Computed values

compound	space group	case	method	result
MgBaSi	P4/nmm	-	LDA	heat of formation 0.17 eV/atom
trigonal HfZrC	#156	-	PET-OMAD-S (machine-learned potential)	heat of formation -0.70 eV/atom
orthorhombic HfTi₃C₂N₂	#47	-	PET-MAD-S 1.6 (machine-learned potential)	bulk modulus B0 255 GPa
monoclinic RbCsAg₂Au₂P₂	#5	-	GGA-PBEsol	polycrystalline longitudinal sound velocity 2.664 km s⁻¹; transverse wave speed cT in a polycrystalline solid 0.991 km s⁻¹; Debye temperature ΘD from the average sound velocity 106.3 K
monoclinic Tl₃TeBr	#12	in the unit cell of Tl₃TeCl	HSE	computed Eg 0.85 eV
rhombohedral CdB₂SiO₆	#148	-	r²SCAN	total (electronic + ionic) dielectric constant 8.8
tetragonal ScAu₄Zn₃	#123	-	GGA-PBEsol	mean density of states in a window of roughly ±0.2 eV centred on EF 0.336 states/eV per atom
orthorhombic Mn₂Fe₂HfZrSi₄	#21	+5.4% shear, axes [010] and [001]	SOGGA	mean density of states in a window of roughly ±0.2 eV centred on EF 0.720 states/eV per atom; electron spin polarization in an energy window around EF -32.98 %; largest local spin magnetic moment μ_spin 2.274 μB